DFT results

At the PBE level, Pt6CoPdSi8 (space group Pm, monoclinic) (remark: doubtful: it includes the strain energy of another functional's geometry) shows a ΔE_mix vs. P21/m Pt3PdSi4 and P21/m Pt3CoSi4 of 2.198 meV/atom.